{"formula": "K2SrAs6", "sg": "Pa-3", "xc": "HSE06", "magnetization M [μ_B/atom]": 0.00}
{"formula": "Bi4Po3", "sg": "R-3m, #166", "xc": "optB86b-vdW", "magnetization M [μ_B/atom]": 0.00}
{"formula": "laitakarite (Bi4Se2S)", "xc": "r2SCAN+rVV10", "ΔEf [eV/atom]": -0.31}
{"formula": "Sb6Te2Se", "sg": "P-3m1, #164", "case": "temperature: 300", "xc": "Boltzmann equation in r2SCAN+rVV10", "remark": "without scattering by electrons; metallic, and in good metals electrons carry most of the heat; the lattice part leaves out scattering by electrons, so may be too high", "r2SCAN BTE lattice thermal conductivity at 300 K, averaged over x, y and z [W/(m·K)]": 3.72, "κ_lat along the lowest-conductivity axis (T = 300 K, BTE, r²SCAN) [W/(m·K)]": 0.37, "κL,max/κL,min (r2SCAN+vdW, 300 K)": 14.7}
{"formula": "RuOs2Al2Ge3", "sg": "P-4n2, #118", "xc": "r²SCAN", "magnetization M [μ_B/atom]": 0.00}
{"formula": "2H-tungsten disulfide", "sg": "P63/mmc, #194", "xc": "r2SCAN+rVV10", "bulk modulus [GPa]": 58, "experiment": "bulk modulus 61 GPa"}
{"formula": "Cs3LiHfO4", "sg": "P21/m", "case": "(10-2) surface", "xc": "r²SCAN", "E_surf [J/m^2]": 0.25}
{"formula": "LiZn2Ge", "sg": "Fm-3m, #225", "xc": "r²SCAN", "ΔEf [eV/atom]": 0.01}
{"formula": "LaInN2", "sg": "R-3m, #166", "xc": "r²SCAN", "crystallographic density Dx [g/cm3]": 7.61, "energy relative to competing phases [meV/atom]": 103, "atomization energy per atom [eV/atom]": 4.69}
{"formula": "CaY3Te4", "sg": "Pm-3m, #221", "xc": "r2SCAN, for the best-conducting or the mean polarisation", "lowest plasmon energy for the electric field along the most conductive direction or averaged over directions [eV]": 2.04}
{"formula": "Ag3AuIn2Ga2Te8", "sg": "P-4, #81", "xc": "derived from AMSET without the carriers' screening of phonons (r2SCAN's bands fitted to HSE06's, with spin-orbit coupling), and from the phonons' Boltzmann equation (r2SCAN+rVV10)", "figure of merit zT at 900 K and optimal hole doping, with κl scaled from its 300 K value": 3.50}
{"formula": "Heusler DyPd2Sn", "xc": "isotropic Eliashberg theory in r2SCAN", "superconducting Tc within the isotropic approximation to Eliashberg theory [K]": 5.7}
{"formula": "Ba3Gd4O9", "sg": "R32, #155", "xc": "r²SCAN", "remark": "the magnetic order is undecided", "magnetization M [μ_B/atom]": 0.00}
{"formula": "Li2LuScCO2", "sg": "P21/m, #11", "xc": "r²SCAN", "ΔEf [eV/atom]": -2.01}
{"formula": "La2NdGa3Al2O12", "sg": "I41/acd, #142", "xc": "r²SCAN", "atomic volume [Å³/atom]": 12.2}
{"formula": "CsCu4S3 (101) surface", "sg": "P4/mmm, #123", "xc": "r2SCAN+rVV10", "E_surf [J/m^2]": 0.46}
{"formula": "Bi2WO6 (bismuth tungstate)", "sg": "P2/c, #13", "xc": "HSE06", "calculated smallest direct gap [eV]": 3.90, "calculated E_gap with SO coupling [eV]": 3.52, "crystallographic density Dx [g/cm3]": 8.88, "energy relative to competing phases [meV/atom]": 53, "experiment": "Bi2WO6 (Pca21): density 9.5 g/cm³"}
{"formula": "OsO2Br2", "sg": "I4/mmm, #139", "xc": "r2SCAN+rVV10", "atomic volume [Å³/atom]": 20.6}
{"formula": "Ti3BeB5", "sg": "P-62m", "xc": "r²SCAN", "crystallographic density Dx [g/cm3]": 4.30, "atomization energy per atom [eV/atom]": 6.38, "DOS(EF) [per eV per atom]": 0.203}
{"formula": "AuZn2 (0001) surface", "sg": "P-62m, #189", "xc": "r²SCAN", "E_surf [J/m^2]": 0.82}
{"formula": "La3S4", "sg": "I-43d", "xc": "r²SCAN", "shear modulus G [GPa]": 26, "E-modulus [GPa]": 71}
{"formula": "WB6C6N6", "sg": "R-3", "xc": "r²SCAN", "highest magnetic moment on any atom [μB]": 0.05, "magnetic polarization J [T]": 0.00, "abs(P(EF)) [%]": 0.00}
{"formula": "YMnCo4", "sg": "P63mc", "xc": "r²SCAN", "magnetization M [μ_B/atom]": 1.72}
{"formula": "LuZn3Hf3F21", "sg": "P4212, #90", "xc": "PBE0", "calculated smallest direct gap [eV]": 9.57, "crystallographic density Dx [g/cm3]": 4.65, "energy relative to competing phases [meV/atom]": 7}